non-crystalline SiO2 with 4.1 surface OH groups per square nanometer, (1-ethyl-1,4-cyclohexadiene)(ethylbenzene)ruthenium adsorbed on a full inhibitor layer of trimethoxy(propyl)silane (bound by Si(nPr)(OMe)3 + H* → SiC5H13O2* + CH4O; 2.8 per nm²), less one molecule per cell,, 1.45 nm² supercell, gas pressure 10 Pa by transition-state theory on rev-vdW-DF2//r2SCAN+rVV10 (remark: not checked against measurements; one patch of a glass that a learned potential made; the slab has a lower form; with estimated vibrations) → log10 of the equilibrium fractional coverage of the molecular (non-dissociated) precursor state at 250 °C, ignoring its reactions -7.4
amorphous Al2O3 with 7.2 OH per nm², HfCl4 adsorbed on a full inhibitor layer of aniline (bound by aniline + OH* → C6H6N* + H2O; 4.5 per nm²), less one molecule per cell,, 1.11 nm² cell, gas at 10 Pa by transition-state theory on optB88-vdW//r2SCAN+rVV10 (remark: not checked against measurements; one patch of a glass that a learned potential made; the slab has a lower form; with estimated vibrations) → log10 of the equilibrium fractional coverage of the molecular (non-dissociated) precursor state at 250 °C, ignoring its reactions -0.7
bare ruthenium(0001), pentakis(dimethylamido)tantalum adsorbed on a full inhibitor layer of acetic acid (bound by AcOH → C2H3O2* + ½ H2; 7.6 per nm²), 1.57 nm² supercell, gas pressure 10 Pa by transition-state theory on r2SCAN+rVV10 (remark: not checked against measurements; with estimated vibrations) → log10 of the equilibrium fractional coverage of the molecular (non-dissociated) precursor state at 250 °C, ignoring its reactions -10.7
bare molybdenum(110), MoO2Cl2 adsorbed on a full inhibitor layer of trimethoxy(phenyl)silane (bound by SiPh(OMe)3 → SiC9H13O3* + ½ H2; 1.3 per nm²), less one molecule per cell,, 1.54 nm² supercell, gas pressure 10 Pa by transition-state theory on optB88-vdW//r2SCAN+rVV10 (remark: not checked against measurements; with estimated vibrations) → log10 of the equilibrium fractional coverage of the molecular (non-dissociated) precursor state at 400 °C, ignoring its reactions 0.0